Calculated properties

| formula | system | theory | remark | thermodynamically stable charge state with EF at the 4H-SiC valence band maximum [e] | defect charge state with the Fermi level at the conduction band edge of 4H-SiC [e] |
|---|---|---|---|---|---|
| Sb substituting for the C atom at a dangling-bond site (three Si back bonds) near the interface between SiO2 and the polar faces of 4H-SiC | in the 4H-SiC, 1.0 Å away from interface 2 with SiO2, C face (000-1) | r2SCAN meta-GGA | one site in one model; shallow levels aren't counted; its depth differs with its charge | 1 | 0.00 |